Simulation summary

Within ωB97M-V/C-PCM//B3LYP-D4, the splitting of the silicon–nitrogen bond of Si(NH2)2-NH in the Si(NH2)2NH(SiH2NH) ring, a molecular model of silicon nitride, on reaction with HF2⁻ in water (3 extra explicit H2O, [etchant] = 1 M, associative alternative to the lowest pathway found) (remark: this method missed its lab check; ωB97M-V's Si-N barriers are far below those from measured etch rates) is found to have a ΔG‡(25 °C, largest rise from reactants or any earlier minimum) of 57.9 kJ mol⁻¹.
hydrolytic Si–O bond cleavage in the aluminum silicate cluster Si(OH)3-OAl(OH)2(H2O) with aqueous H3O⁺ as the acid (with 3 extra explicit water molecules and 1 M etchant, via an associative route) was studied in PBE0-D3(BJ)/SMD//B3LYP-D4 (remark: this method missed its lab check; the metal has fewer neighbors than in many solids, so may react far more easily than its film; the metal may hold too few waters; forms with a further bridge, which can be much lower, were left out), where its ΔG‡(25 °C, largest rise from reactants or any earlier minimum) equals 81.3 kJ mol⁻¹ and its per-bond log10 TST rate (rate in s⁻¹) for 1 M etchant at T = 25 °C equals -1.4.
H2O adsorbed on a full inhibitor layer of chlorotrimethylsilane (bound by SiMe3Cl + H* → SiC3H9* + HCl; 2.5 per nm²) on amorphous HfO2 with 6.7 OH per 100 Å² of surface (1.19 nm² supercell) was studied in HSE06-D3(BJ)//r²SCAN+rVV10 (remark: r2SCAN+rVV10 missed its lab check on layers' densities and losses; one patch of a glass that a learned potential made), where its non-dissociative adsorption energy (negative if bound) equals -0.88 eV.
Within r²SCAN+rVV10, tricarbonyl(cycloheptatriene)molybdenum adsorbed on SiOCH, modeled as methylated amorphous SiO2 with 2.8 Si-CH3 and 1.4 OH per nm² (1.45 nm² supercell) (remark: not checked against measurements; one patch of a glass that a learned potential made; the slab may have a lower form) is found to have a non-dissociative adsorption energy (negative if bound) of -0.82 eV.
The aluminum interstitial in alpha-Si3N4 (optimal growth conditions for doping, Al at -1.03 eV on a chemical-potential scale where the pure element is 0) was studied in r²SCAN with HSE06 band edges (remark: a lower state may be missing; not checked against measurements), where its E_f(q = +2, EF = E_VBM) equals -0.54 eV, its E_f(q = -2, EF = E_VBM) equals 14.11 eV and its E_f(q = -3, EF = E_VBM) equals 19.13 eV.
Within r²SCAN, Cu on In's site in zinc-blende InP in F-43m (in its lowest form at each charge) is found to have an isotropic elastic dipole in charge state -2 with the Fermi level at the VBM (positive for lattice expansion) of -7.6 eV.
Within r²SCAN+rVV10, the reaction HCl(g) → Cl(surface) + 1/2 H2(g) on clean Ag(111) surface after uptake of 20.8 Cl atoms/nm² (0.86 nm² surface cell) (remark: this method missed its lab check; a rebuilt layer, which a real surface needn't reach) is found to have a ΔEr averaged over coverage from 0 to this value of -0.45 eV.
Os(CH3COCHCOCH3)3 in solid form (molecular crystal (hypothetical), prototype: Ru analogue, space group: P21/c, f.u. per primitive cell: 4, disorder: approximated by an ordered model) was studied in rev-vdW-DF2 (remark: this method missed its lab check on differences between like compounds; this functional's sublimation energies depend on the pseudopotentials), where its electronic energy change on sublimation (no vibrational terms) equals 145.9 kJ mol⁻¹, its sublimation enthalpy at 298 K from the static energy with a −2RT correction equals 141.0 kJ mol⁻¹, its ΔE (crystal → unrelaxed gas-phase molecules) equals 153.3 kJ mol⁻¹ and its intramolecular energy change on going from the crystal conformation to the relaxed gas-phase conformation equals -7.4 kJ mol⁻¹.
the dissociation of adsorbed CH3CC into adsorbed CH2CC and H on the Al/Sc-terminated Al3Sc(111) surface was studied in rev-vdW-DF2 (remark: this method missed its lab check), where its activation energy from the adsorbed reactant equals 0.96 eV.
Within ωB97M-V without VV10//ωB97X-D3(BJ), gaseous Rh(CO)4 (name: tetracarbonylrhodium) is found to have a μ of 0.01 D.
the gas-phase dissociative ionization e⁻ + ZnH(OtBu) → ZnH + OtBu⁺ (rearranged) + 2 e⁻ was studied in PBE0-D3(BJ)//ωB97X-D3(BJ) (remark: not checked against measurements), where its thermodynamic energy threshold E_thr at 0 K equals 9.52 eV.
Ruthenium diffusing by the vacancy mechanism in VN in P-6m2 (replacing vanadium, with a vanadium-site vacancy as its partner) was studied in RPBE on r²SCAN geometries (remark: not checked against measurements), where its vacancy–solute binding energy, positive for attraction equals 0.46 eV.
Within HSE06 on r²SCAN geometries, Sb_Al at the ISF on the (111) plane in AlAs in F-43m (charge state 0) (remark: not checked against measurements) is found to have a segregation energy at the site closest to the fault plane (negative = bound) of -0.216 eV.
a Si dangling bond (backed by three O) with added NH2 near the interface of SiO2 on Si(001) (3.1 Å into the amorphous SiO2 from interface 1) was studied in r²SCAN (remark: one site in one model; this method missed its lab check), where its N–H separation at charge state 0 equals 1.012 Å, its harmonic N-H stretch wavenumber, charge state 0 equals 3566 cm⁻¹, its anharmonic ν(N-H), q = 0 equals 3429 cm⁻¹, its harmonic N-D stretching-mode wavenumber in the 0 charge state equals 2606 cm⁻¹ and its anharmonic stretch wavenumber of the N-D bond, charge 0 equals 2532 cm⁻¹.
the transition state of the gas-phase silylation Al(CH3CH(CH3)O)(CH3)2 + SiH4 → Al(SiH3)(CH3)2 + CH3CH(CH3)OH (via the spin-singlet route) was studied in ωB97X-D3(BJ), where its r(H–O) for the bond being formed equals 1.24 Å and its MBO of the forming H–O bond equals 0.39.
an adlayer of atomic Zn on Rh(111) (1.01 nm² cell) was studied in rev-vdW-DF2 (remark: lies above a mixture of thinner and denser layers in rev-vdW-DF2), where its work function of the adsorbate-covered surface at 4.0 per nm² equals 4.60 eV, its Δq_Bader per adsorbate (mean, negative for electron gain) at 4.0 nm⁻² equals 0.23 e, its work function of the adsorbate-covered surface at 6.0 per nm² equals 4.43 eV, its Δq_Bader per adsorbate (mean, negative for electron gain) at 6.0 nm⁻² equals 0.22 e, its work function of the adsorbate-covered surface at 7.9 per nm² equals 4.55 eV and its Δq_Bader per adsorbate (mean, negative for electron gain) at 7.9 nm⁻² equals 0.19 e.